First-principles data

[optB86b-vdW] CdZn3O4 in P-4m2, +1% uniaxial strain along [001]: V/N = 13.1 Å3/atom
[PET-OMAD-S (machine-learned potential)] Y2AgAu in Fm-3m: polycrystalline transverse sound velocity = 1.865 km s⁻¹, Debye temperature (elastic) = 220.3 K